DFT results

compound  symmetry  system  method  remark  result
wurtzite GaN  #186  H–F defect pair (H(i)–F(i)), charge +1, spin 1/2, about C1 symmetry, nucleus: N with 4 Ga at 1.93 to 1.96 Å, 2.56 Å from the atom with the most spin  DD-PBE0 on HSE06 geometries  a lower, rearranged state exists  a_iso(¹⁴N) 11.9 MHz; nitrogen-14 anisotropic hyperfine parameter (A∥ − a)/2 4.32 MHz; quadrupolar coupling constant CQ for nitrogen-14 0.56 MHz; Voronoi spin population of the atom 0.077 electrons
beta-Si3N4  P63/m  Al on Si's site next to interstitial H, charge -1, spin 1/2, about Cs symmetry, nucleus: N with 3 Si at 1.74 Å, 2.51 Å from the atom with the most spin  HSE06  this charge is never the stable one  a_iso(¹⁴N) 4.41 MHz; nitrogen-14 anisotropic hyperfine parameter (A∥ − a)/2 2.25 MHz; quadrupolar coupling constant CQ for nitrogen-14 -2.36 MHz; quadrupole asymmetry parameter 0.08; Voronoi spin population of the atom 0.036 electrons; s-orbital spin population in the atom's PAW sphere 0.002 electrons
sinoite (Si2N2O)  -  H–N defect pair (H(i)–N(O)), charge -1, spin 1/2, about Cs symmetry, nucleus: N with 1 H at 1.03 Å and 2 Si at 1.70 Å, part of the defect, 1.7 Å from the atom with the most spin  HSE06  this charge is never the stable one  a_iso(¹⁴N) 108 MHz; nitrogen-14 anisotropic hyperfine parameter (A∥ − a)/2 -0.43 MHz; quadrupolar coupling constant CQ for nitrogen-14 2.72 MHz; quadrupole asymmetry parameter 0.61; Voronoi spin population of the atom 0.072 electrons; s-orbital spin population in the atom's PAW sphere 0.032 electrons
wurtzite AlN  P63mc  vacancy of Al next to a vacancy of N, charge -1, spin 1/2, about Cs symmetry, nucleus: N with 4 Al at 1.85 to 1.91 Å, 1.85 Å from the atom with the most spin, mean of 2 alike, the higher in isotropic coupling's size of 2 such  HSE06  -  a_iso(¹⁴N) 7.43 MHz; nitrogen-14 anisotropic hyperfine parameter (A∥ − a)/2 1.77 MHz; quadrupolar coupling constant CQ for nitrogen-14 0.33 MHz; quadrupole asymmetry parameter 0.43; Voronoi spin population of the atom 0.036 electrons; s-orbital spin population in the atom's PAW sphere 0.003 electrons